Calculated properties

Within r2SCAN+U, CsTl2Cu2F7 in I4/mmm is found to have an average Bader volume per Cs atom of 26.9 Å³, an average Bader volume per Tl atom of 28.9 Å³, an average Bader volume per Cu atom of 8.9 Å³ and an average Bader volume per F atom of 13.1 Å³.